Calculated properties

When Sc diffusion along the coincidence interface between Ru (0001) and the Ti-terminated (111) face of TiN (matched at 16:13 surface cells, rotated by 13.9°, TiN strained by 0.3% and 0.3%) is calculated with RPBE (remark: the same calculation in r2SCAN missed its lab check; an idealized interface), the activation energy for migration of the Sc–vacancy pair on Ru sites along [2-1-10] is 2.43 eV and the activation energy for migration of the Sc–vacancy pair on Ru sites along [01-10] is 2.43 eV.

We ran RPBE-D3//r2SCAN+rVV10 on O2 adsorbed on InP(100)-(2×2), ending in P dimers with one H each (coverage 0.72 per nm², intact) (remark: not checked against measurements; a bond of the surface opens) and found that its adsorption energy (negative if bound) is -1.07 eV.

We ran LAK on r2SCAN geometries on an In atom (bonded to 5 O; to 6 O without the defect; 2.33 Å from the defect) at interstitial H (charge -1; as a hydroxyl; nearest metals In at 2.3 Å, In at 2.4 Å, In at 2.7 Å, In at 2.9 Å and In at 2.9 Å) in amorphous In-Ga-O with In:Ga = 3:1 (remark: such values missed their lab check, which had only other elements; a learned potential made the glass; metals trap two of the electrons, and in HSE06 such forms are almost never as stable as charge +1) and found that its ¹¹⁵In C_Q is 168 MHz.

When tin replacing arsenic in zinc-blende gallium arsenide (net spin 1 μB at charge 0 and 0 μB at charge -1) is calculated with HISS (remark: such values missed their lab check), the effective phonon energy at charge 0, 0/-1 configuration coordinate is 17 meV, the relaxation energy in charge state -1, from the equilibrium geometry of charge state 0 is 0.24 eV, the Huang–Rhys factor in charge state -1, starting from the geometry of charge state 0 is 10, the effective phonon energy at charge -1, 0/-1 configuration coordinate is 22 meV and the emission FWHM at 0 K for electron capture in charge state 0 is 0.18 eV.

We ran DFT (r2SCAN) on an O atom (bonded to 3 Ga; 3.24 Å from the defect) at interstitial H (charge -1; as a hydroxyl; nearest metals Ga at 2.5 Å, Ga at 2.7 Å, Ga at 3.1 Å, Ga at 3.3 Å and Ga at 3.3 Å) in amorphous Ga-Zn-O with Ga:Zn = 2:1 (remark: such values missed their lab check; a learned potential made the glass; metals trap two of the electrons; includes a lasting rearrangement of the glass) and found that its oxygen-17 quadrupolar coupling C_Q is 5.80 MHz and its quadrupole asymmetry parameter η is 0.15.

When the sulfur-vacancy pair (S_O–V_O) in α-quartz silica (charge +1, spin 1/2, about C1 symmetry, nucleus: O with 2 Si at 1.61 to 1.63 Å, 1.63 Å from the atom with the most spin) is calculated with DD-PBE0 on HSE06 geometries (remark: this charge is never the stable one), the ¹⁷O isotropic hyperfine coupling constant is -37.5 MHz, the anisotropic ¹⁷O hyperfine coupling constant b (A∥ = a + 2b) is -11.7 MHz, the oxygen-17 quadrupole coupling constant (QCC) is -4.94 MHz and the Voronoi spin population of the atom is 0.066 electrons.

We ran r2SCAN ΔSCF on HSE06 geometries on a Ga atom (bonded to 3 N at 1.96 to 1.98 Å; 1.9 Å from the defect's centre; 5.8 Å into the Al0.25Ga0.75N from the interface at the metal face (0001) of Al0.25Ga0.75N) at an N vacancy (charge +1; 5.8 Å into the Al0.25Ga0.75N from the interface at the N face (000-1) of Al0.25Ga0.75N) in a stack of Si3N4 on polar-face Al0.25Ga0.75N (remark: atoms' shifts narrowly missed their lab check; one small model of the interface) and found that its Ga 2p XPS chemical shift relative to the average binding energy inside defect-free Al0.25Ga0.75N is 0.27 eV.

We ran hybrid DFT (HSE06) on B on Al's site next to O on N's site in wurtzite AlN in P63mc (charge 0, spin 1/2, about Cs symmetry) and found that its total aluminum spin population is 0.26 electrons, its total boron spin population is 0.49 electrons, its total nitrogen spin population is 0.25 electrons and its total oxygen spin population is 0.00 electrons.

We ran r2SCAN on HSE06 geometries on Si on La's site next to Zr on La's site in hexagonal La2O3 in P-3m1 (charge +1, spin 1/2, about Cs symmetry, nucleus: La with 7 O at 2.37 to 2.72 Å, 5.76 Å from the atom with the most spin, mean of 2 alike) (remark: this charge is never the stable one) and found that its Voronoi spin population of the atom is 0.001 electrons.

We ran hybrid DFT (HSE06) on aluminum replacing titanium in tetragonal STO (net spin 1 μB at charge 0 and 0 μB at charge -1) (remark: one charge is never the lowest (negative U); depends on the cell's size; the host itself traps this carrier about as well; may include a distortion of the host itself) and found that its trap level E_t − E_v (1-/0) is 0.31 eV and its trap depth E_c − E_t (1-/0) is 3.04 eV.

We ran HSE06 on r2SCAN geometries on an O atom (bonded to 3 In; 2.47 Å from the defect) at interstitial H (charge -1; as H on metal; nearest metals In at 1.8 Å, In at 2.2 Å, In at 2.5 Å, Ga at 3.0 Å and Ga at 3.2 Å) in amorphous In-Ga-O with In:Ga = 1:1 (remark: such values missed their lab check; a learned potential made the glass; usually not the lowest form at this charge) and found that its oxygen-17 quadrupolar coupling C_Q is 4.98 MHz.

We ran r2SCAN on r2SCAN+rVV10 geometries on a surface N atom (bonded to 3 Ga, and to C of the adsorbate; 0.3 Å below the adsorbate-free surface's top heavy atom) beside intact adsorbed CO2 on clean (10-10) surface of GaN (coverage 1.01 per nm²) and found that its Bader effective charge of nitrogen in the ground state is -1.51 e and its Bader atomic charge q(N) in the core-hole final state, hole charge counted is -1.30 e.

We ran ωB97M-V/SMD//B3LYP-D4 on the first transition state in the aqueous cleavage of the Si-H bond of Si(OH)3-H by water (helped by H3PO4) (3 further explicit waters, etchant at 1 mol/L, associative path; at this point: Si-O forms) and found that its Wiberg bond order between the central Si and the leaving H is 0.84, its IAO net charge q(Si) of the central atom is 1.65 e, its q_IAO(leaving H) is -0.21 e and its Si-O Wiberg bond order (forming bond) is 0.21.

We ran RPBE on an isolated Zn adatom at a close-packed step edge of Nb(110) (remark: the slab's magnetism may be an artefact) and found that its step attachment energy at the ascending step edge, relative to the terrace (negative if bound to the step) is -0.482 eV.

When interstitial carbon in monoclinic zirconium dioxide (net spin 0 μB at charge +4 and 1 μB at charge +3, in a metastable form at charge +3) is calculated with DD-r2SCAN (remark: one charge is never the lowest (negative U); such values missed their lab check), the relaxation energy in charge state +4, from the equilibrium geometry of charge state +3 is 2.18 eV, the Huang–Rhys factor in charge state +4, starting from the geometry of charge state +3 is 39, the effective phonon energy at charge +4, +4/+3 configuration coordinate is 53 meV, the relaxation energy in charge state +3, from the equilibrium geometry of charge state +4 is 1.62 eV, the Huang–Rhys factor in charge state +3, starting from the geometry of charge state +4 is 28 and the effective phonon energy at charge +3, +4/+3 configuration coordinate is 55 meV.

We ran r2SCAN on HSE06 geometries on Ba on Hf's site next to N on O's site in monoclinic HfO2 in P21/c (charge +2, spin 1/2, on the O site with 3 Hf at a mean 2.08 Å, about C1 symmetry) and found that its total barium spin population is 0.00 electrons, its total hafnium spin population is 0.03 electrons, its total nitrogen spin population is 0.60 electrons and its total oxygen spin population is 0.36 electrons.